Computed values

TiSi2 thermal ALD using TiCl4 as the first precursor and SiH3Cl as the second, on the Si/Ti-terminated C54-TiSi2(131) substrate (a < b < c), doses: 10 Pa for 2 s then 100 Pa for 10 s, with 5 s purges / a mean-field microkinetic model on RPBE//rev-vdW-DF2 (worse than guessing on published processes) (remark: this model missed its lab check; some by-products' volatility is assumed; saturation is unsure, as dense layers rebuild the surface; etching; that may be false, as this functional puts deposition too far uphill; the amount may depend on the film's assumed reach) / net Si growth per cycle at 400 °C -2.1 atoms/nm² / net Ti growth per cycle at 400 °C -1.1 atoms/nm²